When Co3MoN4 (space group No. 215) (species: N2, start: crystal) is calculated with r2SCAN meta-GGA (remark: the crystal is unstable), the energy to give off N2 is -0.65 eV per molecule.